Simulation summary

Q: What does DFT-PBEsol give for the (100) orthorhombic La3Mn2N5 surface [Immm] (d_slab = 7.2 Å) (remark: not the ground state)?
A: The magnetic moment per atom is 0.39 Bohr magnetons per atom.

Q: What does rVV10 give for SiSbSe3 [R-3]?
A: The lowest zone-centre optic mode frequency (negative when imaginary) is 35.87 cm-1.

Task: estimate the HSE06+D3(BJ) result for a two-dimensional (2D) nanosheet of trigonal Mn2CoO6 [P-31m] (layer count 1).
Answer: calculated energy gap 2.89 eV

Task: estimate the DFT-r2SCAN result for a substitutional vanadium impurity at the Sc site (site 3 of 3) in monoclinic Sc2O3 (1-in-12 replacement).
Answer: cell parameter a 13.24 Å, unit-cell parameter b 3.189 Å, lattice parameter c 7.995 Å, average distance from the dopant site to its 6 nearest neighbors 2.053 Å and per-atom volume change ΔV/V_0 -1.163 %

Q: What does DFT (LDA) give for the (001) orthorhombic Sr2Pb surface [Pnma] (d_slab = 10.1 Å) (remark: doubtful: it includes the strain energy of another functional's geometry)?
A: The surface formation energy is 0.70 J/m^2.

Q: What does DFT-PBEsol give for Pb substituting for Ga (site 2 of 4) in Ga3PSb2 [Pmm2] (1 in 12)?
A: The calculated occupied-unoccupied gap is 0.000 eV.

Q: What does r2SCAN+SOC give for the (100) tetragonal IrRhGe4 surface [I41/amd] (d_slab = 8.3 Å)?
A: The WF is 4.72 eV.

Task: estimate the DFT-HSE06 result for the In_Zn defect in cubic Zn3N2 [Ia-3] (1-in-24 replacement) (remark: doubtful).
Answer: substitution energy 1.70 eV

Q: What does DFT-PBEsol give for the (100) tetragonal CeRuAsO surface [P4/nmm] (d_slab = 6.1 Å)?
A: The mean distance to the closest neighbouring atom is 2.308 Å, the extent of the slab's atomic coordinates along the surface normal is 4.224 Å and the minimum interatomic distance is 2.208 Å.

Q: What does mBEEF give for the (0001) rhombohedral Pd3AuSb8 surface [R-3] (d_slab = 7.5 Å) (remark: doubtful: it includes the strain energy of another functional's geometry)?
A: The surface formation energy is 0.90 J/m^2.

Q: What does DFT-PBEsol give for orthorhombic Mg2Hf2SbAs [Cmcm]?
A: The near-Fermi-level density of states (DOS, window half-width ≈ 0.4 eV) is 0.419 states/eV per atom, the VRH shear modulus G is 40.89 GPa, the VRH Young's modulus is 104.8 GPa, the maximum zone-centre phonon frequency ω_max of the modelled cell is 281.2 cm-1, the excess enthalpy over a mechanical mixture of I4/mmm MgHfSb and I4/mmm MgHfAs is 18.63 meV per atom and the Voigt-Reuss-Hill Poisson ratio ν_VRH is 0.282.

Q: What does DFT (LDA) give for cubic Cs2NaAlF6 [Fm-3m]?
A: The calculated widest DOS gap near the Fermi level E_F is 6.711 eV and the calculated occupied-unoccupied gap is 6.711 eV.

Q: What does DFT-HSE06 give for the Cr_W defect (site 1 of 3) in monoclinic Nb3W3Mo [Cm] (1-in-12 replacement)?
A: The near-Fermi-level density of states (DOS, window half-width ≈ 0.4 eV) is 0.524 states/eV per atom.

Task: estimate the HISS result for the (100) surface of In4GaAs5 [I-4] (9.5 Å film).
Answer: electron affinity (EA) 3.67 eV

Q: What does DFT-PBEsol give for Sr substituting for La in LaYRu2Si2 [P4mm] (12.5% Sr)?
A: The near-Fermi-level density of states (DOS, window half-width ≈ 0.4 eV) is 0.667 states/eV per atom.

Task: estimate the EAM (force field) result for tetragonal TiFe2Al5 [I4/mmm].
Answer: c44 41.32 GPa, Voigt-Reuss-Hill Poisson ratio ν_VRH 0.322, polycrystalline longitudinal sound velocity 5.794 km/s, v_t (polycrystal) 2.967 km/s and Θ_D (elastic) 394.6 K